Computed values

According to r2SCAN, the (10-10) surface plane of ZrCu2Sn [P63/mmc] (3.7 Å thick film) has a work function of 3.72 eV. According to HSE12s, the (010) surface plane of Au4Sn2Bi3 [C2/m] (8.4 Å thick film) has a work function of 4.44 eV. At the TASK level, the (110) surface plane of NaCl-type gallium monotelluride (10.2 Å thick film) shows a work function of 4.47 eV. At the r2SCAN+SOC level, the (110) surface of HfTaC2 [P4/nmm] (11.3 Å film) shows a work function of 3.45 eV. According to r2SCAN, the (110) surface plane of ZrTiMoPd [F-43m] (9.1 Å thick film) has a work function of 4.29 eV. According to r2SCAN, the (010) surface of WVO4 [Pmn21] (9.4 Å film) has a work function of 5.55 eV. At the HSE12 level, the (110) surface plane of Ti3S [Cmcm] (9.4 Å thick film) shows a work function of 3.19 eV. At the HSE06 level, the (100) surface plane of BaSn2Ge2 [I4/mmm] (7.4 Å thick film) shows a work function of 3.54 eV. At the HSE06 level, the (010) surface plane of Sr2ZnGa2 [C2/m] (9.4 Å thick film) shows a work function of 3.08 eV. At the LDA level, the (10-10) surface of Sc3Rh2In3 [P-62m] (12.8 Å film) shows a work function of 3.26 eV. According to GAM, the (0001) surface of CoPd [R-3m] (8.4 Å film) has a work function of 4.73 eV. At the HSE06 level, a slab cut parallel to the (11-20) plane of TiTaZnC (~9 Å thick, indexed on the ordered crystal's axes, outermost Ti replaced by Zr) shows a work function of 2.87 eV.